Computed values

Calculations on hexagonal YNi3Cu2 in P6/mmm, no. 191 with HSE yield a N(E) within ~0.4 eV of EF of 0.407 states/eV per atom. With HSE, we obtain for Hf substituting for Y (next to 6 S) in Y6Se2S3 in C2/m (1 in 18) a N(E) within ~0.4 eV of EF of 0.508 states/eV per atom. Calculations on neutral tellurium on the palladium site in trigonal TiPdTe4 in P-3m1, no. 164 (24-atom cell) with r2SCAN+rVV10 yield a N(E) within ~0.4 eV of EF of 0.541 states/eV per atom. Calculations on PdPtNi3 in Pm with HSE (remark: doubtful: the cells may be in different spin or electronic states, so their differences needn't come from the stated change) yield a N(E) within ~0.4 eV of EF of 0.305 states/eV per atom, a near-EF spin polarization of -22.55 % and a largest single-site spin moment (m_max) of 1.318 μ_B. With vdW-DF-C09, we obtain for monoclinic PtIn5 in C2/m, no. 12 a N(E) within ~0.4 eV of EF of 0.256 states/eV per atom. With WC, we obtain for tetragonal Sr2Pt3AgSn4 in P-4m2, no. 115 a N(E) within ~0.4 eV of EF of 0.462 states/eV per atom. With HSE, we obtain for tetragonal ordered Hf0.5Ti0.5In0.5Al0.5 in P4mm, no. 99 a N(E) within ~0.4 eV of EF of 0.536 states/eV per atom. Calculations on tetragonal BaPd2GeAs in I4/mmm, no. 139 with r2SCAN+rVV10 yield a N(E) within ~0.4 eV of EF of 0.414 states/eV per atom. With r²SCAN, we obtain for a neutral strontium vacancy defect in tetragonal Sr2Pt4PdGa3 in P-4m2, no. 115 (30-atom cell) a N(E) within ~0.4 eV of EF of 0.380 states/eV per atom. Calculations on Hf substituting for Rh in Ti2Rh in I4/mmm (1 in 9) with HSE yield a N(E) within ~0.4 eV of EF of 0.564 states/eV per atom. With GGA-PBEsol, we obtain for a substitutional niobium atom in Pd (1 in 27) a N(E) within ~0.4 eV of EF of 1.391 states/eV per atom. Calculations on orthorhombic Pd2Au5Ag in Pbam, no. 55 with BEEF-vdW yield a N(E) within ~0.4 eV of EF of 0.334 states/eV per atom. With r2SCAN+rVV10, we obtain for gallium replacing boron in tetragonal Sc2CrIr5B2 in P4/mbm, no. 127 (1 in 8) a N(E) within ~0.4 eV of EF of 0.379 states/eV per atom, a near-EF spin polarization of 53.87 %, a total spin moment ms of the cell of 11.31 μ_B and a largest single-site spin moment (m_max) of 2.780 μ_B. With HSE, we obtain for Al substituting for Mn (4-fold site) in CuMn5S8 in I-4m2 (1 in 10) a N(E) within ~0.4 eV of EF of 0.300 states/eV per atom, a near-EF spin polarization of 97.87 %, a total spin moment ms of the cell of 26 μ_B and a largest single-site spin moment (m_max) of 4.028 μ_B. With r²SCAN, we obtain for tantalum replacing niobium (site 1 of 3) in trigonal Nb3MoAl2C2 in P3m1, no. 156 (1 in 12) a N(E) within ~0.4 eV of EF of 0.367 states/eV per atom. With r2SCAN+SOC, we obtain for a neutral Ti-on-Te antisite (site 2 of 7) in Zr3TiSeTe7 in P3m1 (36-atom cell) a N(E) within ~0.4 eV of EF of 0.575 states/eV per atom.